Rh substituting for In in wurtzite InN (P63mc) (1 in 18) was studied in HSE06, where its theoretical gap between filled and empty levels equals 0.000 eV. A neutral Si-on-Sn antisite in SnSi10C (Pm) (72-atom cell) was studied in MS1, where its theoretical gap between filled and empty levels equals 0.000 eV. Bi6O3GeS5 (Cmme, #67) (intermediate defect pair) was studied in HSE06 (remark: doubtful: the moment doesn't fit the electron count, so bands are partly filled on this k-mesh), where its theoretical gap between filled and empty levels equals 0.000 eV, its net spin moment of the cell equals 1 μB and its largest spin moment on one atom equals 0.176 μB. A chlorine dopant on an oxygen site (Cl_O) (2-fold site) in K3YV2O8 (P-3m1, #164) (with 4.17% chlorine) was studied in HSE06, where its theoretical gap between filled and empty levels equals 2.923 eV, its net spin moment of the cell equals 1 μB and its largest spin moment on one atom equals 0.911 μB. Sn5Ge5Si6 (P1, #1) was studied in HSE06, where its theoretical gap between filled and empty levels equals 0.146 eV. A phosphorus dopant on an oxygen site (P_O) (site 1 of 4) in SrGa4O7 (C2/c, #15) (sublattice concentration 1/14) was studied in TASK, where its theoretical gap between filled and empty levels equals 0.000 eV. Within HSE06, a neutral arsenic monovacancy (V_As) (site 3 of 3) in Ga7As6Sb (Imm2, #44) (28 atoms/cell) is found to have a theoretical gap between filled and empty levels of 0.000 eV. Neutral antisite phosphorus on the indium sublattice (P_In) (site 2 of 6) in In6N4PAs (P3m1, #156) (36 atoms/cell) was studied in HSE06, where its theoretical gap between filled and empty levels equals 0.078 eV and its largest spin moment on one atom equals 0.000 μB. Within PBE0, a nitrogen dopant on an oxygen site (N_O) (site 4 of 4) in RbSO4F (P-1, #2) (sublattice concentration 1/16) is found to have a theoretical gap between filled and empty levels of 4.796 eV, a net spin moment of the cell of 1 μB and a largest spin moment on one atom of 0.489 μB. A tungsten dopant on a cadmium site (W_Cd) in stannite Cu2CdSiTe4 (I-42m, #121) (sublattice concentration 1/4) was studied in PBEsol (remark: doubtful: the moment doesn't fit the electron count, so bands are partly filled on this k-mesh), where its theoretical gap between filled and empty levels equals 0.000 eV. Within vdW-DF-C09, a cobalt dopant on a nickel site (Co_Ni) (site 1 of 2) in Mg2Ni3O8 (C2/m, #12) (sublattice concentration 1/6) is found to have a theoretical gap between filled and empty levels of 0.000 eV. Within TPSS, a neutral antimony monovacancy (V_Sb) (site 4 of 4) in In3AlSb4 (P3m1, #156) (32 atoms/cell) is found to have a theoretical gap between filled and empty levels of 0.000 eV. Neutral antisite cadmium on the tellurium sublattice (Cd_Te) (site 1 of 6) in CdHg2Zn3Te6 (Pm, #6) (24 atoms/cell) was studied in PBEsol+D3(BJ), where its theoretical gap between filled and empty levels equals 0.091 eV. Within PBEsol, a neutral bromine monovacancy (V_Br) (4-fold site) in CsSn2Br5 (Fmmm, #69) (32 atoms/cell) is found to have a theoretical gap between filled and empty levels of 0.000 eV. Within HSE06+D3(BJ), an aluminum dopant on a carbon site (Al_C) (site 3 of 4) in AgC4NH3I (P-1, #2) (sublattice concentration 1/16) is found to have a theoretical gap between filled and empty levels of 1.329 eV, a net spin moment of the cell of 1 μB and a largest spin moment on one atom of 0.218 μB. A bismuth dopant on a magnesium site (Bi_Mg) in BaMgH4 (Cmcm, #63) (sublattice concentration 1/8) was studied in DD-RSH-CAM, where its theoretical gap between filled and empty levels equals 1.686 eV, its net spin moment of the cell equals 1 μB and its largest spin moment on one atom equals 0.350 μB.